Simulation summary

Compound	Space group	Case	lab value	Method	Remark	Result
Cu2CdVS2Se2	Fmm2	in the unit cell of Cu2CdSnS2Se2	-	HISS	doubtful: the run may have ended in a false, metastable or unconverged electronic or spin state	computed bandgap energy 0.00 eV
PNO	I212121	-	-	r²SCAN	-	frequency of the lowest Γ-point optical mode (negative values denote imaginary frequencies) 230.6 cm-1
Y2TaNbO8	C2	-	-	r²SCAN	-	average nearest-neighbor distance around Ta (CN = 4) 1.904 Å; average nearest-neighbor distance around Nb (CN = 4) 1.892 Å
EuMnSbF	Pmmn	-	-	N12	-	computed bandgap energy 0.00 eV
ordered TiS0.5Se1.5	P-1	-	-	r²SCAN	doubtful: it includes the strain energy of another functional's geometry	E_f -1.35 eV atom⁻¹
Ga4Al2N4SbP	Cm	-	-	GGA-PBEsol	-	E_f -0.35 eV atom⁻¹
YHOSe	P21/m	-	-	r2SCAN+D3(BJ)	without LO-TO splitting	highest phonon wavenumber at q = 0 (without LO–TO splitting) 3638 cm-1
NdIr2	Fd-3m	-	saturation moment per atom 0.49 μB (cubic Laves)	PBEsol+SOC	-	magnetic moment 0.98 μB/atom